Ti3Si in Pm-3n, on the lattice of V3Si by HSE06 => DOS within ~0.2 eV of E_F 0.855 states/eV per atom